First-principles data

| Compound | Space group | Functional | Result | measured |
|---|---|---|---|---|
| CaFIrO<sub>3</sub> | #194 | r²SCAN | ρ 5.37 g/cc; energy relative to competing phases 297 meV/atom; cohesive energy 4.93 eV/atom; total DOS at the Fermi energy 0.36 per eV per atom | - |
| Ba2BiCoO5 | P1 | r2SCAN+U | ρ 6.87 g/cc | - |
| LaMoO<sub>3</sub> | #167 | r2SCAN+U | ρ 7.01 g/cc; energy relative to competing phases 27 meV/atom | - |
| ZrRuP2 | P63/mmc | r2SCAN+rVV10 | ρ 6.57 g/cc; energy relative to competing phases 263 meV/atom; cohesive energy 5.80 eV/atom; total DOS at the Fermi energy 0.66 per eV per atom | - |
| iron monosulfide (FeS) | #189 | r2SCAN+rVV10 | ρ 4.91 g/cc; energy relative to competing phases 58 meV/atom; cohesive energy 4.47 eV/atom | FeS (phase not stated): cohesive energy 792 kJ/mol (heats of formation); FeS (troilite, P-62c): density 4.84 g/cm³ (X-ray density) |
| Ag<sub>3</sub>Ge<sub>2</sub> | #74 | r²SCAN | ρ 7.90 g/cc; energy relative to competing phases 82 meV/atom; cohesive energy 3.19 eV/atom; total DOS at the Fermi energy 0.18 per eV per atom | - |
| Sc2Ta2N | C2/m | r²SCAN | ρ 9.28 g/cc; energy relative to competing phases 44 meV/atom; cohesive energy 6.59 eV/atom; total DOS at the Fermi energy 0.82 per eV per atom | - |
| CIn<sub>3</sub> | #147 | r²SCAN | ρ 6.20 g/cc; cohesive energy 3.65 eV/atom; total DOS at the Fermi energy 0.40 per eV per atom | - |